reaction Ru(acac)(CO)* → Ru(CO)* + acac* on Al-terminated RuAl(100), acac: acetylacetonate; rev-vdW-DF2 (remark: this method puts whole depositions too far uphill); ΔE_rxn (species adsorbed separately) 0.42 eV
reaction Ta(N(CH3)2)2(NH)* → Ta(HN(CH3)2)(N(CH3)2)N* on N-terminated ε-TaN(10-11); optB88-vdW//rev-vdW-DF2 (remark: this method puts whole depositions too far uphill); ΔE_rxn (species adsorbed separately) 0.52 eV
the reaction MoCpN* → Mo(Cp)* + N* on Mo(111); optB88-vdW//rev-vdW-DF2 (remark: this method puts whole depositions too far uphill); ΔE_rxn (species adsorbed separately) -0.36 eV
Ru(0001) clean surface, reaction Cl* + SiH3* → SiH3Cl (ligand's removal by a reducing agent's fragment; following SiH3Cl → SiH3* + Cl*; the grafted Si is bonded to three Ru of the surface), surface supercell of 1.01 nm²; RPBE//r²SCAN+rVV10 (remark: not checked against measurements; other bonds change too); reaction energy to the separated products 2.35 eV; reaction energy to the adsorbed products, before desorption 0.39 eV; energy required to desorb the gaseous product 1.95 eV
the reaction Ni(CO)3* → Ni(CO)2* + CO* on Ni/Si-terminated NiSi(111); optB88-vdW//rev-vdW-DF2 (remark: this method puts whole depositions too far uphill); ΔE_rxn (species adsorbed separately) -0.40 eV
dehydrogenation of CH3OH* to CH3O* by adsorbed N,N'-dimethylacetamidinate to form the adsorbed amidine on Rh(111), HMe-amd: N,N'-dimethylacetamidine, Me-amd: N,N'-dimethylacetamidinate; rev-vdW-DF2 (remark: not checked against measurements); ΔE_rxn (species adsorbed separately) -0.15 eV
hydroxylated monoclinic ZrO2 (-111) surface with a bridging OH density of 4.5 nm⁻², reaction [C4H10O3P]H* + MoO2Cl2 → [C4H10O3P]MoO2Cl* + HCl at a full inhibitor layer of butylphosphonic acid (bound by BuPO3H2 + OH* → PC4H10O3* + H2O; 4.5 per nm²), supercell area of 1.33 nm²; optB88-vdW//r²SCAN+rVV10 (remark: not checked against measurements; a chelated product may be lower; the reference layer relaxed to a lower form; the separated products may be too high); E(separated products) − E(separated reactants) 0.18 eV
(111) surface of aluminum carrying 0.9 I per nm² on the terrace, etch step *AlI + *I → AlI2(g) (the Al is an adatom, and takes I from the terrace), cell area 1.10 nm²; RPBE//r²SCAN+rVV10 (remark: not checked against measurements; the open-shell product is less sure); reaction energy to the separated products 1.41 eV; E_des(product) 1.63 eV